Calculated properties

OH-terminated amorphous SiO2 (4.1 OH nm⁻²), tetraisopropoxohafnium adsorbed on a full inhibitor layer of bis(dimethylamino)dimethylsilane (bound by SiMe2(NMe2)2 + H* → SiC4H12N* + C2H7N; 2.1 per nm²), less one molecule per cell,, slab cell with a surface area of 1.45 nm²; optB88-vdW//r²SCAN+rVV10 (remark: not checked against measurements; crowded by its periodic images; one patch of a glass that a learned potential made; the reference layer relaxed to a lower form; the slab has a lower form); non-dissociative adsorption energy (negative if bound) -1.63 eV
bare W(110), reaction MoCl5 → MoCl4* + Cl* at a full inhibitor layer of aniline (bound by aniline → C6H6N* + ½ H2; 2.0 per nm²), 1.48 nm² cell; rev-vdW-DF2//r²SCAN+rVV10 (remark: not checked against measurements; other bonds change too); reaction energy from the separated reactants to the adsorbed products -4.71 eV
OSG network (SiCOH) of composition Si32C16O48H32 whose bridging units are 25% CH2, reaction Si-C + HF → Si-F + H-C of one molecule with one Si-C bond, at the saddle point for cleavage of one 1.85 Å bond selected for a low-lying TS, attacked Si coordinated to 2 O and 2 C, departing C to 2 H and 2 Si at 107°, 108° and 120° relative to that bond; r²SCAN+rVV10 (remark: the glass is a bond-switching model); imaginary-mode wavenumber with the rest of the host held rigid 373 cm-1; distance of the departing carbon atom from the attacked silicon atom 2.06 angstrom; Si(attacked)–F(molecule) distance 2.04 angstrom; distance between the F of the molecule and the transferred H 1.31 angstrom; distance between the leaving-group carbon and the transferring hydrogen 1.23 angstrom
gas-phase dissociative ionization e⁻ + Al(allyl)2 → Al(allyl) + allyl⁺ + 2 e⁻; r²SCAN-D4//ωB97X-D3(BJ) (remark: not checked against measurements); thermochemical reaction threshold ΔE(0 K) 9.57 eV
the reaction SiH3OC(CH3)(CHC(CH3)(O))* → SiH2OC(CH3)(CHC(CH3)(O))* + H* on Ni(111); harmonic transition-state theory on r²SCAN+rVV10//rev-vdW-DF2 (remark: the same calculation in rev-vdW-DF2 missed its lab check on barriers; it probably has a faster way to split; no saddle was found on the path; further bonds break past the saddle); log10 of the reverse rate constant in s⁻¹ at 300 °C, per site at unit coverages -9.1; log10 of the reactive uptake coefficient per gas-surface collision at T = 300 °C 0.0
adsorbate-free c(4×4)β GaAs(001), reaction Zn(CH3)2(g) → ZnCH3* + CH3* (dissociative adsorption) at the two atoms of one dimer (bare As and bare As), for the centre dimer of a block in a cell of 1.28 nm²; rev-vdW-DF2//r²SCAN+rVV10 (remark: r2SCAN+rVV10 missed its lab check on barriers; other bonds change too); E_a from the adsorbed state 1.23 eV; transition state energy with respect to the isolated reactants 0.84 eV; energy barrier of the reverse step 1.65 eV; effective energy barrier (largest climb from any state to any later state on the path) 1.23 eV
antiparallel bilayer of InSe in AbbA CbbC stacking, registry given bottom first, anions in caps; rev-vdW-DF2 (remark: not checked against measurements); valence band edge E_v relative to the vacuum above the top surface -5.814 eV; CB edge position vs. top vacuum level -4.897 eV
H-covered Ge(001) with 2×1 reconstruction, in which the first atom is dimerized with one Ga atom, reaction H* + H* → H2(g) (recombinative desorption) at neighbouring atoms of two dimers in one row (Ge-H and Ge-H), Ga without H, 2.56 nm² supercell; transition-state theory on RPBE//r²SCAN+rVV10 (remark: r2SCAN+rVV10 missed its lab check on barriers); decadic logarithm of the kinetic constant for passing over the barrier, k in s⁻¹, at 300 °C 1.7; decadic logarithm of the kinetic constant for passing over the barrier, k in s⁻¹, at 400 °C 3.4; decadic logarithm of the kinetic constant for passing over the barrier, k in s⁻¹, at 500 °C 4.7
elementary step RuHF4* + H* → RuF4* + H2* on Ru(0001); optB88-vdW//rev-vdW-DF2 (remark: this method puts whole depositions too far uphill); reaction energy for separately adsorbed reactants and products 0.24 eV
the gas-phase oxidative addition Ru(tmm)(CO)2 + SiH4 → RuH(SiH3)(tmm)(CO)2, tmm: trimethylenemethane; r²SCAN-D4//ωB97X-D3(BJ) (remark: the same calculation in ωB97M-V missed its lab check on transition metals' reaction enthalpies; a species has a lower, rearranged form; the bond is only partly broken in the product); enthalpy of reaction at 298 K -103.5 kJ/mol
diamond (C), interstitial N (N_i), charge -1, atom: N with 3 C at 1.27 to 1.38 Å, part of the defect; HSE06 ΔSCF on r²SCAN geometries (remark: such values missed their lab check); ΔE_B(N 1s) relative to N_C (q = +1) -6.67 eV
Ge, Mn on a lattice site (MnGe), net spin moment: 3 μB for charge 0, 4 μB for charge -1; DFT-r2SCAN (remark: may be a broken-symmetry spin state; depends on the cell's size; the carrier changes its orbital on the way; such barriers missed their lab check, and real ones can be far lower); Marcus barrier height for electron trapping at the defect with charge 0 0.46 eV; non-radiative hole-capture barrier by Marcus theory, starting from charge state -1 0.19 eV